Task: estimate the HSE06 ΔSCF on r²SCAN+rVV10 geometries result for a surface As atom (bonded to H and 3 In; 0.3 Å below the adsorbate-free surface's top heavy atom) beside the adsorbed product of the step N2H4 → NHNH2* + H* (N2H4 dissociates at a bond to H) on clean InAs(110) (surface coverage 0.64 nm⁻²) (remark: its lab check passed, but had no case like this; the product may have lower forms).
Answer: As 3d5/2 CLS relative to the substrate component 0.64 eV

Q: What does PBEsol ΔSCF on r²SCAN+rVV10 geometries give for a surface As atom (bonded to 2 Ga, and to O of the adsorbate; 1.2 Å above the adsorbate-free surface's top heavy atom) beside intact adsorbed O2 on bare GaAs(110) (coverage 0.74 per nm²) (remark: its lab check passed, but had no case like this; a bond of the surface opens)?
A: The As 3d5/2 CLS relative to the substrate component is 0.73 eV.